Computed values

crystal & symmetry & case & functional & remark & result \\
\hline
amorphous InGaZnO4 & - & In atom (bonded to 6 O; 3.94 Å from the defect) at an O vacancy holding one H (charge -1; as H on metal; the missing O was bonded to 1 Ga and 3 Zn; nearest metals Zn at 1.8 Å, Zn at 1.9 Å, Zn at 2.0 Å, Ga at 3.0 Å and In at 3.3 Å) & LAK on r²SCAN geometries & such values missed their lab check, which had only other elements; a learned potential made the glass; it may ionize in a larger cell; metals trap two of the electrons, and in HSE06 such forms are almost never as stable as charge +1 & ¹¹⁵In nuclear quadrupole coupling constant (C_Q) 156 MHz \\
2D In$_2$S$_3$ monolayer of the α-In$_2$Se$_3$ structure type & - & at -4% biaxial strain, uniform polarization reversal at fixed lattice, starting with the fourfold metal below and sixfold above, s is the path length over all atoms & r²SCAN+rVV10 & not checked against measurements & height of the middle anion above the metals' mean at s = 2.12 Å 0.04 Å; height of the middle anion above the metals' mean at s = 2.38 Å 0.00 Å \\
Si dangling bond (backed by three Si) with added H near the interface of HfO2/SiO2 on Si(001) (model 2) & - & distance from interface 1 0.8 Å, within Si, upper (001) face adjoining SiO$_2$ & HISS & one site in one model; shallow levels aren't counted; a lower structure may be missing & Fermi-level-independent charge state within the band gap of Si 0.00 e \\
uncovered (110) face of tantalum & - & surface Ta atom (bonded to 10 Ta, and to O of the adsorbate; level with the adsorbate-free surface's top heavy atom; one of 2 alike) beside reacted EtOH (split into C2H5O (on Ta) and H (on Ta)), adsorbed at a surface density of 0.81 × 10¹⁴ per cm² & r²SCAN ΔSCF on r²SCAN+rVV10 geometries & other products may be lower & Ta 4f7/2 binding energy (referenced to the Fermi level, calibrated to one measured line) 22.05 eV; Ta 4f7/2 core-level shift with respect to the substrate line 0.49 eV; Ta 4f7/2 initial-state shift vs. the substrate line 0.59 eV; screening component of the substrate-referenced tantalum 4f7/2 binding-energy shift -0.10 eV \\
SiHCl$_3$ adsorbed on Si-CH$_3$-terminated a-SiO$_2$ (4.1 Si-CH$_3$ nm⁻²) & - & adsorbed as the whole molecule, 0.69 per square nanometre & r²SCAN+rVV10 & one small patch, and a learned potential made the glass & slab deformation energy 0.02 eV; E(adsorbate in adsorbed geometry) − E(relaxed free adsorbate) 0.00 eV; adsorbate-surface interaction energy E$_{int}$ at the adsorbed geometry -0.46 eV; nonlocal dispersion contribution to the adsorption energy -0.40 eV; ΔZPE of adsorption 0.02 eV; highest adsorbate harmonic frequency 2301 1/cm \\
Si & Fd$\bar{3}$m, no. 227 & interstitial Al at the 90° Shockley partial, Burgers vector 1/6⟨112⟩, line along ⟨110⟩, glide plane (111), core structure: glide set, with the double-period reconstruction, one defect per 15.4 Å of line & DFT-r2SCAN & this method missed its lab check & binding energy to the dislocation (positive = attractive) at a Fermi level 0.07 eV above the VBM 1.08 eV; binding energy to the dislocation (positive = attractive) at a Fermi level 0.59 eV above the VBM 1.08 eV \\
the gas-phase dissociative ionization e⁻ + CuCp(SMe2) → CuCp + Me2S⁺ + 2 e⁻ & - & - & B2GP-PLYP-D3(BJ)//ωB97X-D3(BJ) & not checked against measurements & 0 K thermochemical threshold energy 10.26 eV \\
amorphous In-Zn mixed oxide with a molar In-to-Zn ratio of 1:5 & - & O atom (bonded to 4 Zn; 3.34 Å from the defect) at interstitial H (charge -1; as H on metal; nearest metals Zn at 1.6 Å, Zn at 1.7 Å, Zn at 2.7 Å, Zn at 2.8 Å and In at 2.8 Å) & DFT-r2SCAN & such values missed their lab check; a learned potential made the glass; usually not the lowest form at this charge & ¹⁷O NMR quadrupolar coupling parameter C_Q 3.12 MHz; asymmetry parameter η of the electric field gradient tensor 0.58 \\
zircon-type HfSiO$_4$ & - & migration of the hydrogen interstitial, path: the lowest for long-range travel, charge -1 & DFT-HSE06 & not checked against measurements & lowest eigenvalue of the saddle-point elastic dipole tensor relative to the orientation-averaged ground state (positive for lattice expansion) -6.4 eV; middle eigenvalue of ΔP = P$_{saddle}$ − ⟨P$_{ground}$ state⟩, with ⟨ ⟩ the average over orientations (positive for lattice expansion) -1.6 eV; largest eigenvalue of ΔP$_{ij}$ = P$_{ij}$(saddle) − ⟨P$_{ij}$(ground state)⟩ averaged over orientations (positive for lattice expansion) 4.1 eV \\
aqueous cleavage of the Si-O bond of Si(CH3)-O at a corner of the cage Si4O6, whose other corners bear H (a cluster model of a low-k organosilicate) by OH⁻ & - & plus 3 explicit H2O, etchant conc. 1 M, proceeding associatively & ωB97M-V/SMD//B3LYP-D4 & this method missed its lab check & gas-phase electronic component of the free-energy barrier at 25 °C -54.9 kJ mol⁻¹; continuum solvation term of the activation Gibbs energy ΔG‡ at 25 °C 40.8 kJ mol⁻¹; ΔZPE term of the free-energy barrier ΔG‡ at 25 °C 8.2 kJ mol⁻¹; thermal contribution to the activation enthalpy (excluding zero-point energy) at 25 °C -1.9 kJ mol⁻¹; entropic contribution (−TΔS‡) to the Gibbs free energy of activation at 25 °C 59.3 kJ mol⁻¹ \\
wurtzite-structure AlN with 33.3% of its cation sites occupied by Gd & - & cell and ions relaxed to zero stress, single Al$_{32}$Gd$_{16}$N$_{48}$ SQS cell & DFT (LDA) & not checked against measurements & lattice parameter a 3.327 Å; c-axis lattice constant 5.176 Å \\
Cl-covered Ge(111) & - & reaction SiH4(g) + Cl* → SiH3* + HCl(g) (exchange with a surface group; the two bonds swap partners) at a surface Ge atom, 1.25 nm² cell & transition-state theory on HSE06-D3(BJ)//r²SCAN+rVV10 with a CCSD(T) cluster correction & not checked against measurements & log10 of the rate in s⁻¹ per unoccupied site for gas-phase reactant at 1 Torr crossing the barrier at 300 °C -19.5; log10 of the rate in s⁻¹ per unoccupied site for gas-phase reactant at 1 Torr crossing the barrier at 400 °C -16.1; log10 of the rate in s⁻¹ per unoccupied site for gas-phase reactant at 1 Torr crossing the barrier at 500 °C -13.7 \\
C-doped monoclinic ZrO$_2$ (P21/c) with 3.12% of cation sites substituted & - & cell and ions relaxed to zero stress, single Zr$_{31}$CO$_{64}$ SQS cell & r²SCAN+rVV10 & not checked against measurements & shortest axis of the pseudocubic unit cell 5.151 Å; middle pseudocubic lattice parameter 5.206 Å; largest of the three pseudocubic cell lengths 5.317 Å \\
hexagonal La$_2$O$_3$ & P$\bar{3}$m1, no. 164 & substitutional gadolinium on the lanthanum site (GdLa) & DFT-HSE06 & a charge may not be stable; a further charge may be stable & lowest charge state that is stable -1 e \\
Co at the Ir Σ11 (113) symmetric tilt GB with [1$\bar{1}$0] tilt axis (fcc) & - & lowest-energy site, one solute atom per 0.86 nm² & DFT-r2SCAN & - & distance between the cobalt solute and its closest iridium neighbor 2.53 Å; q$_{Bader}$ of the Co solute 0.60 e; Hirshfeld magnetic moment of the Co solute 1.98 Bohr magnetons; V$_{Voronoi}$ of the Co solute 14.3 Å³ \\
GeH$_2$(SiH$_3$)-H + OH⁻ (aqueous Ge-H cleavage, SiGe cluster model) & - & 3 additional explicit water molecules, 1 M etchant, direct pathway without an adduct, not the lowest path found & ωB97M-V/SMD//B3LYP-D4 & this method missed its lab check; ωB97M-V's barriers for Ge and SiGe are far above those from measured etch rates & overall free-energy barrier ΔG‡ (25 °C, largest climb from the reactants or any earlier minimum) 132.8 kJ mol⁻¹ \\
Ga$_2$O$_3$ & C2/m, no. 12 & β-Ga₂O₃ prototype, setting b < c < a, β = 104°, tensile axis ∥ [001], other σ$_{ij}$ = 0 & DFT-r2SCAN & - & min. phonon freq. (7.5% tensile strain, small-supercell q-points, excl. Γ acoustic modes, imaginary if < 0) 3.17 THz \\
CNH(ads) → CN(ads) + H(ads) on the Mo(111) surface & - & - & harmonic transition-state theory on RPBE//rev-vdW-DF2 & - & log10(k$_f$/s⁻¹) at 200 °C 4.3; log10(k$_f$/s⁻¹) at 300 °C 5.9; log10(k$_f$/s⁻¹) at 400 °C 7.0; log10(k$_{rev}$/s⁻¹) at 300 °C, per site at unit coverages -0.5 \\
W((CH$_3$)$_3$CN)(N(CH$_3$)$_2$) dissociation to W(N(CH$_3$)$_2$) + (CH$_3$)$_3$CN (all species adsorbed on W(110)) & - & - & rev-vdW-DF2 & this method puts whole depositions too far uphill & surface reaction energy ΔE, each adsorbate in its own cell 0.12 eV \\
gas-phase dissociation CF3CH=CHCF3⁻ → CF3CHCHCF2⁻ + F & - & parent molecule: (E)-1,1,1,4,4,4-hexafluoro-2-butene & ωB97M-V//ωB97X-D3(BJ) & not checked against measurements & E$_{diss}$ at 0 K 3.76 eV \\
polar dissociation of an isolated CoBr(CO) molecule to CoBr⁻ and CO⁺ by electron impact & - & - & CCSD(T)//ωB97X-D3(BJ) & not checked against measurements; a ground state's spin is unsure & 0 K thermochemical threshold energy 14.38 eV \\
antipolar Pbca-HfO$_2$ with 3.12% of the host cations replaced by magnesium and 1.56% of the oxygen sites left vacant to compensate & - & ε$_{xx}$ = ε$_{yy}$ = +3% referred to the polar phase's (001) plane, this phase's own lowest-energy orientation, one SQS realization, Hf$_{31}$MgO$_{63}$ & r²SCAN+rVV10 & not checked against measurements & shortest axis of the pseudocubic unit cell 4.879 Å; middle pseudocubic lattice parameter 5.166 Å; largest of the three pseudocubic cell lengths 5.379 Å \\
gaseous CF2ClCF2Cl & - & name: 1,2-dichlorotetrafluoroethane & r²SCAN-D4//ωB97X-D3(BJ) & not checked against measurements & adiabatic electron affinity (anion strongly elongated) 1.05 eV; vertical detachment energy (VDE) of the highly stretched anion 3.03 eV \\
α-PbO2-type TiO2 with 1 La for Ti and 1 Sb for Ti in 8 formula units & - & lowest arrangement found, stress-free, space group C2 & HSE06 on r²SCAN+rVV10 geometries & not checked against measurements; the α-PbO2-type cell is partly reconstructed; the α-PbO2-type cell's phonons weren't tested & calculated bandgap 4.0 eV \\